TPSS predicts that B2 YIn (#221) has a density of states within about 0.4 eV of the Fermi level of 0.613 states/eV per atom. PBEsol predicts that a gallium substitutional on silicon (Ga_Si) (next to 3 Si and 1 Sn) in rhombohedral ordered Si0.5Sn0.5 (#160) (25% Ga-doped) has a density of states within about 0.4 eV of the Fermi level of 0.245 states/eV per atom.